DFT results

Within GGA-PBEsol, a (010)-oriented SrAu2SnS4 surface in I222, no. 23 (19.0 Å thick film) is found to have an EA of 4.27 eV. Within rVV10, a sheet of SnPt2O6 in C2/m (2 layers) is found to have an EA of 5.73 eV. The (010) surface of LaAuS2 in C2/m (6.9 Å film) was studied in HSE03, where its EA equals 3.13 eV. Within GGA-PBEsol, a (101)-oriented K2MnCl4Br2 surface in I4/mmm, no. 139 (22.6 Å thick film) is found to have an EA of 5.41 eV. Within r²SCAN, the (110) surface of Mg2C in Fm-3m (7.7 Å film) is found to have an EA of 3.46 eV. Within r²SCAN, the (010) surface of Ca2HfPbO6 in P21/c (8.7 Å film) is found to have an EA of 4.47 eV. a (100)-oriented barium sulfate surface in Pnma, no. 62 (8.8 Å thick film) was studied in optB88-vdW, where its EA equals 0.54 eV. Within GGA-PBEsol, a (11-20)-oriented CaCdPH surface in P63mc, no. 186 (8.4 Å thick film) is found to have an EA of 2.87 eV. a (001)-oriented chromium antimony trisulfide surface in Pnma, no. 62 (18.8 Å thick film) was studied in GGA-PBEsol, where its EA equals 4.55 eV. Within r2SCAN+rVV10, a (010)-oriented Mn3ReO6 surface in P21/c, no. 14 (10.5 Å thick film) (remark: not the ground state; doubtful) is found to have an EA of 4.80 eV. Within rVV10, an isolated sheet of MnTa2F12 in P-1, no. 2 (2 layers thick) is found to have an EA of 4.59 eV. The (010) surface of AgGaO2 in Pna21 (14.2 Å film) was studied in PBEsol+D3(BJ), where its EA equals 5.52 eV.